Calculated properties

r2SCAN meta-GGA gives Ca2Pd3Ga4Al [P-4m2, No. 115] an interband ε2 (3 eV) of 5.1 and an interband ε2 (5 eV) of 6.3.
r²SCAN+rVV10 gives YMgInTe3 [Cmcm, No. 63] a hole mass (along a) of 0.40 m_e, a hole mass (along b) of 0.59 m_e and a hole mass (along c) of 1.4 m_e.
r2SCAN meta-GGA gives Ba2PdIn3 [Cm] a nearest neighbours (Pd–In) of 2.79 Å, a nearest neighbours (Ba–In) of 3.49 Å and a nearest neighbours (Ba–Pd) of 3.54 Å.
r2SCAN meta-GGA gives Lu2Ni21B6 [Fm-3m, No. 225] a bulk modulus of 224 GPa.
r2SCAN meta-GGA predicts that V11FeB8 [P2/m, No. 10] has an elastic constant (C44) of 233 GPa, an elastic constant (C55) of 203 GPa, an elastic constant (C66) of 232 GPa, an elastic constant (C15) of 12.2 GPa, an elastic constant (C25) of -0.6 GPa and an elastic constant (C35) of -12.5 GPa.
r2SCAN meta-GGA predicts that Sr2Mg3F10 [C2/m, No. 12] has an electron density of states mass of 0.52 m_e, an effective density of conduction states at 300 K of 9.3e+18 per cm³, a distance to the next conduction band of 1.37 eV, a hole mass of 19 m_e, a hole density of states mass of 13 m_e and an effective density of valence states at 300 K of 1.1e+21 per cm³.
r2SCAN meta-GGA predicts that Ta2Pd [Fmmm] has a states at Fermi level with spin-orbit coupling of 0.75 per eV per atom.
r²SCAN + SOC gives AgAlP2S6 [Fdd2, No. 43] a valence spin splitting of 2 meV and a conduction spin splitting of 0.00 meV.
r²SCAN+U gives Cu9Ti2O6(B2O5)2(BO3)2 [P-1, No. 2] an electrons per atom (filled shells, O 2p) of 5.0 and a band centre from the valence band top (filled shells, O 2p) of -3.37 eV.
r²SCAN+rVV10 gives EuYAgTe3 [Cmcm, No. 63] a mean electron mass of 0.74 electron masses.
r2SCAN meta-GGA predicts that SrCa3Mg [Pm-3m, No. 221] (remark: metallic, and in good metals electrons carry most of the heat) has a bulk over shear modulus of 3.05, a longitudinal sound speed of 3.70 km/s, a transverse sound speed of 1.77 km/s, a mean sound speed of 1.99 km/s, a Debye temperature of 171 K and a minimum lattice thermal conductivity of 0.34 W/(m K).
r2SCAN meta-GGA predicts that La2Mg5Zn12 [R-3m, No. 166] has a field gradient Vzz (La) of -1.26 ×10²¹ V/m², a field gradient's asymmetry (La) of 0.00, a quadrupole coupling size (La) of 6.25 MHz and a highest NQR line (La) of 1.34 MHz.